First-principles data

[r²SCAN+D3(BJ)+SOC] Cs3H2F (P-3m1): formation energy = -1.16 eV per atom
[HSE06+D3(BJ)] ZrSnSe4 (P2/m, no. 10): formation energy = -0.93 eV per atom
[mBEEF] AgPtSb (F-43m, no. 216): formation energy = -0.29 eV per atom
[DFT (r2SCAN)] La2Cu (Pnnm): formation energy = 0.09 eV per atom
[DFT (r2SCAN)] CaGe2Te3 (Immm): formation energy = -0.59 eV per atom
[MACE-MPA-0 (machine-learned potential)] Cu2NiIn (P4/mmm, no. 123): formation energy = -0.02 eV per atom
[rev-vdW-DF2] LiBaBi (P-6m2, no. 187): formation energy = -0.82 eV per atom
[DFT (r2SCAN)] LaPd2Au4 (I4/mmm, no. 139): formation energy = -0.57 eV per atom
[PET-OMAD-S (machine-learned potential)] Nb2VB4 (Immm, no. 71): formation energy = -0.80 eV per atom
[hybrid DFT (HSE06)] PdCu2In (P4/mmm, no. 123) (remark: doubtful: it includes the strain energy of another functional's geometry): formation energy = -0.31 eV per atom
[rVV10] KSnS3 (P-1) (remark: doubtful: it includes the strain energy of another functional's geometry): formation energy = -0.78 eV per atom
[r²SCAN+SOC] Hg4SiGe3 (R3m, no. 160): formation energy = 0.28 eV per atom
[rVV10] NbZrSnSe6 (R3, no. 146): formation energy = -0.76 eV per atom
[DFT (r2SCAN)] Ni4SnSiO8 (F-43m, no. 216): formation energy = -1.65 eV per atom
[DFT-PBEsol] Hf5Co3 (P4/mmm): formation energy = -0.28 eV per atom
[LAK] BaCaLa2Ir (P4/mmm, no. 123) (remark: doubtful: it includes the strain energy of another functional's geometry): formation energy = -0.41 eV per atom
[PET-OMAD-S (machine-learned potential)] Cu2AlGaTe4 (I-4): formation energy = -0.25 eV per atom
[PET-OMat-S (machine-learned potential)] Hf3VP4 (P3m1, no. 156): formation energy = -1.13 eV per atom
[DFT (LDA)] Co2CuSi2 (P4/mbm, no. 127) (remark: doubtful: it includes the strain energy of another functional's geometry): formation energy = -0.50 eV per atom
[PET-OMat-S (machine-learned potential)] BaSr3Ca4Sb4 (Amm2, no. 38): formation energy = -0.91 eV per atom
[vdW-DF2] WSe3 (P21/c, no. 14) (remark: doubtful: it includes the strain energy of another functional's geometry): formation energy = 0.03 eV per atom
[PET-OMat-S+D3(BJ) (machine-learned potential)] K2Ca2IBr5 (Amm2, no. 38): formation energy = -2.17 eV per atom
[DFT (r2SCAN)] IrPdSi2 (Pmn21, no. 31): formation energy = -0.66 eV per atom
[PET-OMAD-S (machine-learned potential)] MgCdSi2As4 (I-4): formation energy = -0.19 eV per atom